{"formula": "KNaTeO3", "sg": "P-3", "xc": "hybrid DFT (HSE06)", "calculated bandgap [eV]": 4.69}